Calculated properties

IrCoHf<sub>2</sub>Zr<sub>2</sub>Si<sub>4</sub> in C222, #21 / GGA-PBEsol / electronic density of states near the Fermi level (within about 0.2 eV) 0.656 states/eV per atom / spin polarization near E<sub>F</sub> -4.73 % / Hill-averaged shear modulus G<sub>H</sub> 46.73 GPa / VRH-averaged elastic modulus E 127.8 GPa / max. atomic spin moment m<sub>s</sub> 0.817 μ_B / Poisson's ratio ν<sub>H</sub> in the Hill approximation 0.368
Pt<sub>4</sub>VMnHf<sub>2</sub> in Cmmm, #65, on the lattice of Mo2MnVPt4 / GGA-PBEsol / electronic density of states near the Fermi level (within about 0.2 eV) 0.745 states/eV per atom / spin polarization near E<sub>F</sub> -13.56 % / max. atomic spin moment m<sub>s</sub> 2.768 μ_B
Ni<sub>2</sub>Lu<sub>2</sub>GeSi in P-6m2, #187 / WC / electronic density of states near the Fermi level (within about 0.2 eV) 0.544 states/eV per atom
B2 VRu in Pm-3m / GGA-PBEsol / electronic density of states near the Fermi level (within about 0.2 eV) 1.584 states/eV per atom / average band velocity magnitude at E<sub>F</sub> 3.063 10⁵ m/s / Hill-averaged shear modulus G<sub>H</sub> 89.56 GPa / VRH-averaged elastic modulus E 242.4 GPa / Poisson's ratio ν<sub>H</sub> in the Hill approximation 0.353 / longitudinal sound velocity v<sub>l</sub> (polycrystalline) 6.403 km/s
GaNiRhSc in F-43m, #216 / GGA-PBEsol / electronic density of states near the Fermi level (within about 0.2 eV) 0.738 states/eV per atom / average band velocity magnitude at E<sub>F</sub> 3.870 10⁵ m/s / direction-averaged Drude plasma frequency 5.248 eV / direction-averaged ρλ 8.821 10⁻¹⁶ Ω m²
HfMnIrRh in F-43m / vdW-DF-cx+SOC / electronic density of states near the Fermi level (within about 0.2 eV) 0.327 states/eV per atom / max. atomic spin moment m<sub>s</sub> 3.808 μ_B / magnitude of the largest atomic orbital magnetic moment 0.043 μ_B
Ca<sub>2</sub>O<sub>5</sub>I in C2, #5 / GGA-PBEsol / electronic density of states near the Fermi level (within about 0.2 eV) 0.327 states/eV per atom
Sn<sub>3</sub>Pb<sub>7</sub> in C2/m, #12, +2% biaxial strain in the (001) plane, other dimensions held / HSE / electronic density of states near the Fermi level (within about 0.2 eV) 0.460 states/eV per atom / avg. in-plane stress (+ = tension) 2.004 GPa
Zr<sub>2</sub>Si in I4/mcm, #140 / HISS / electronic density of states near the Fermi level (within about 0.2 eV) 0.357 states/eV per atom
CsCl-type InPd, -1.6% uniaxial strain along [110] / HSE / electronic density of states near the Fermi level (within about 0.2 eV) 0.262 states/eV per atom / average band velocity magnitude at E<sub>F</sub> 13.06 10⁵ m/s / energy relative to the unstrained structure 2.490 meV/atom / uniaxial stress (tension positive) -2.157 GPa
GaInZrY in P4mm, #99 / OFR2 / electronic density of states near the Fermi level (within about 0.2 eV) 0.861 states/eV per atom
MgRhAl in P-62m / GGA-PBEsol / electronic density of states near the Fermi level (within about 0.2 eV) 0.362 states/eV per atom